Calculated properties

crystal, theory, E − E_initial [eV]
"Si: silicon with 1 As and 1 B added, and 3 Si removed, structure 389fe6", PBEsol, -0.19